Computed values

CaZn4S5 (I-4m2, #119) by hybrid DFT (HSE06) -> calculated band gap 3.15 eV
Y6Al2CrN3 (C2/m, #12) by hybrid DFT (HSE06) (remark: not the ground state) -> calculated band gap 0.00 eV
TaVSn (Imma) by hybrid DFT (HSE06) -> calculated band gap 0.00 eV
CuYGe (P63mc) by DFT (r2SCAN) (remark: doubtful) -> calculated band gap 0.00 eV
Ba2LaAuO6 (Fm-3m, #225) by DFT (PBEsol) -> calculated band gap 2.01 eV
LuBiO3 (R-3, #148), at 2 GPa by WC -> calculated band gap 2.47 eV
Sn5Se4Te (R-3m) by hybrid DFT (HSE06) -> calculated band gap 0.00 eV [experiment: SnSe0.8Te0.2 (alloy, Pnma): optical gap = 0.6 eV (298 K, Te content approximately 20%, near solubility limit)]
SrMgAu2Si2 (P-3m1), on the lattice of SrMgCu2Si2 by hybrid DFT (HSE06) -> calculated band gap 0.00 eV
MoS3 (Imma), +2% biaxial strain in the (001) plane, other dimensions held by GFN1-xTB (tight binding) -> calculated band gap 0.00 eV
ZnGeN2 (I-42d, #122) by hybrid DFT (HSE06) -> calculated band gap 3.01 eV [experiment: ZnGeN2 (orthorhombic, Pna21): band gap = 3.3 eV]
Hf2ZrVN4 (P-6m2, #187) by AM05 -> calculated band gap 0.00 eV
ordered CdS0.5Se0.5 (Cm, #8) by hybrid DFT (HSE06) -> calculated band gap 1.78 eV
CaO2 (Pna2_1, #33), -2% biaxial strain in the (001) plane by DFT (PBEsol) -> calculated band gap 3.61 eV
MgC2 (C2/m, #12) by GW (G0W0@r²SCAN) -> calculated band gap 4.06 eV
V3C2 (R-3c, #167) by vdW-DF3-opt2 -> calculated band gap 0.00 eV
PbSiO4 (P-421m), on the lattice of SnSiO4 by evGW@r²SCAN -> calculated band gap 2.71 eV